{"compound": "KNbMoO6", "space_group": "Cc", "method": "r2SCAN", "static dielectric constant": 37.9}